DFT results

Formula & Symmetry & Case & Functional & Remark & Result \\
\hline
amorphous Si3N4 terminated with 4.3 F and 4.3 NH per nm² & - & O atom (bonded to N of the surface) of reacted O3 (split into O (on N) and O2 (on Si)), surface coverage 0.86 nm⁻² & r2SCAN on r2SCAN+rVV10 geometries & one small patch, and a learned potential made the glass; the surface is metastable, as it has a lower form; other products may be lower; less sure, as electrons probably drifted into a level that the hole pulls down & final-state Bader charge of O, including the core-hole charge -0.27 e; core-hole-induced increase in the adsorbate's Bader electron count (overestimates CT) 0.56 \\
monoclinic Ga2O3 & - & substitutional Ca impurity at the Ga site next to an O-site vacancy, charge +3, spin 1, on the Ga site with 4 O at a mean 1.84 Å and the O site with 3 Ga at a mean 1.91 Å, about C1 symmetry, nucleus: Ga with 4 O at 1.81 to 1.91 Å, 1.91 Å from the atom with the most spin, mean of 2 alike & PBEsol on HSE06 geometries & the isotropic part lacks core polarization & A_iso(⁶⁹Ga) -33.6 MHz; axial hyperfine coupling constant b of ⁶⁹Ga (with A∥ = a + 2b) -0.62 MHz \\
rock salt MgO & - & substitutional Ga impurity at the Mg site next to a Mg-site vacancy, charge 0, spin 1/2, about Cs symmetry, nucleus: O with 6 Mg at 2.08 to 2.14 Å, 2.93 Å from the atom with the most spin & DD-PBE0 on HSE06 geometries & HSE06, which gave the structure, may spread the hole too far & ¹⁷O isotropic hyperfine coupling constant -3.15 MHz; ¹⁷O anisotropic hfi parameter (A∥ − a)/2 -4.78 MHz; ¹⁷O quadrupole coupling constant -0.75 MHz; atomic spin population (Voronoi partitioning) 0.025 electrons \\
a-InGaZnO (In:Ga:Zn = 1:4:1) & - & O atom (of a hydroxyl; neighbours Ga at 1.90 Å (which has 4 O), Ga at 2.05 Å (5 O); H at 0.984 Å; 0.98 Å from the defect) at interstitial H (charge +1; as a hydroxyl; nearest metals Ga at 2.4 Å, Ga at 2.4 Å, Ga at 2.8 Å, Zn at 3.0 Å and Ga at 3.1 Å) & HSE06 on r2SCAN geometries & such values missed their lab check; a learned potential made the glass & NQCC C_Q for ¹⁷O -5.60 MHz; asymmetry parameter η of the electric field gradient tensor 0.73 \\
Pca2_1 ZrO2:(La,Sc) with 6.25% La and 6.25% Sc on the cation sublattice and 3.12% charge-compensating V_O on the O sublattice & - & no applied stress, one quasirandom Zr28La2Sc2O62 supercell, single-domain homogeneous reversal, Pbcm-mediated, O crossing from one side of the cation planes to the other & DFT (LDA) & not checked against measurements; a more distorted form of the stress-free polar phase is lower & barrier height for polarization switching 125.1 meV per formula unit; ΔE between final and initial polarization states, E_final − E_initial, with dopants kept on their original sites -9.4 meV per formula unit; switched charge density along c divided by two (Ps) 69.2 μC cm⁻² \\
aqueous cleavage of the Si-O bond of Si(NH2)3-OSiH3 (a cluster model of silicon oxynitride) by HO2⁻ (keeping its O-O bond) & - & 1 M etchant, 3 more waters treated explicitly, associative channel & B3LYP-D4/C-PCM & this method missed its lab check; probably overstates the barrier, as another protonated group would leave first & Gibbs free energy increase at 25 °C between the two points that define the ωB97M-V barrier 81.1 kJ/mol \\
process H2O + Si(OH)3(Ge(SiH3)3) → Si(OH)4 + GeH(SiH3)3 in the aqueous phase & - & 1 M undissociated species in pure water, implicit solvent only & ωB97M-V/C-PCM//B3LYP-D4 & checked against only a few measurements & ΔG_rxn at 25 °C -103.2 kJ/mol \\
diamond cubic Si & Fd-3m & Ag on Si's site, charge +1, spin 1, about Cs symmetry, nucleus: Si with 4 Si at 2.35 to 2.36 Å, 5.84 Å from the atom with the most spin, mean of 4 alike & r2SCAN on HSE06 geometries & the ground state is unsure & atomic spin population (Voronoi partitioning) 0.016 electrons \\
monoclinic HfO2 & P21/c & Ti on Hf's site next to interstitial Li, net spin 1 μB at charge +2 and 0 μB at charge +1 & DFT (r2SCAN) & the same atoms are lower as another defect; one charge would lose its carrier to a band; such values missed their lab check & energy of the effective phonon mode at charge +2, 1D configuration coordinate for the +2/+1 transition 22 meV; Franck–Condon shift dFC in charge state +1, from the geometry of charge state +2 0.96 eV; S (q = +1, from the q = +2 geometry) 29; energy of the effective phonon mode at charge +1, 1D configuration coordinate for the +2/+1 transition 27 meV; PL band width W(0 K) for electron capture by the +2 state 0.49 eV \\
wurtzite AlN & P63mc & Li on Al's site next to S on N's site, charge +1, spin 1, about Cs symmetry, nucleus: Al with 4 N at 1.88 to 1.90 Å, 4.62 Å from the atom with the most spin, mean of 2 alike & DD-PBE0 on HSE06 geometries & - & quadrupole coupling constant CQ(²⁷Al) -2.05 MHz; atomic spin population (Voronoi partitioning) 0.003 electrons \\
alpha-quartz GeO2 & P3121 & Y on Ge's site, charge +1, spin 1, about C1 symmetry, nucleus: Ge with 4 O at 1.73 to 1.78 Å, 1.78 Å from the atom with the most spin & r2SCAN on HSE06 geometries & a lower, rearranged state exists; the ground state is unsure & e²qQ/h of ⁷³Ge -9.13 MHz; atomic spin population (Voronoi partitioning) -0.008 electrons \\
the gas-phase protolysis RhCl(PF3)2 + HN(CH3)2 → Rh(N(CH3)2)(PF3)2 + HCl & - & - & r2SCAN-D4//ωB97X-D3(BJ) & the same calculation in ωB97M-V missed its lab check on transition metals' reaction enthalpies & 298 K reaction enthalpy 51.2 kJ/mol \\
near-interfacial O_i defect in the SiO2-on-4H-SiC(1-100) structure & - & in 4H-SiC at 0.0 Å from interface 2, charge-dependent bonding: 1 C + 1 Si (+1), 2 Si (-2) & hybrid DFT (HSE06) & one site in one model; its rebonding leaves an atom further out short of a bond; its depth differs with its charge; this method missed its lab check & effective U for charge state 0 3.22 eV \\
4H-SiC & - & substitutional Y impurity at the Si site, k configuration on the Si sublattice, M(q = 0) = 1 μ_B, M(q = -1) = 0 μ_B & HISS & - & configuration-coordinate difference ΔQ between the q = 0 and q = -1 equilibrium geometries 1.57 amu^½ Å; ΔR_max between charge states 0 and -1 0.14 Å \\
O vacancy near the interface of Hf0.5Zr0.5O2/SiO2 on Si(001) & - & 1.1 Å into the amorphous Hf0.5Zr0.5O2 from interface 2, the first interface of SiO2 with Hf0.5Zr0.5O2, at a site bonded to 1 Hf + 2 Zr & HISS & one site in one model; a metastable level in HSE06; the same calculation in HSE06 missed its lab check & +1/0 trap level above the silicon valence band edge 1.13 eV \\
a-InGaZnO (In:Ga:Zn = 4:2:3) & - & O atom (bonded to 2 In, 1 Ga and 1 Zn; 3.08 Å from the defect) at an O vacancy (charge 0; the missing O was bonded to 1 In, 1 Ga and 2 Zn; nearest metals Ga at 1.5 Å, Zn at 1.7 Å, Zn at 2.1 Å, In at 2.4 Å and Zn at 3.4 Å) & LAK on r2SCAN geometries & such values missed their lab check; a learned potential made the glass; the sign means little, as η is near 1 & NQCC C_Q for ¹⁷O 2.16 MHz \\